Computed values

Compound & Method & r(Te-S), leaving ligand, reactant geometry [Å] & Wiberg-Mayer bond order to the leaving group (total) & k_rel (relaxed force constant) of the bond undergoing dissociation [N/m] & Total Bader charge of the departing ligand in the reactant complex [e] & Electronic dissociation energy to frozen fragments [kJ/mol] \\
\hline
the gas-phase reaction TeCl(SMe) → TeCl + SMe & PBE0-D3(BJ) & 2.326 & 1.10 & 225 & -0.21 & 256 \\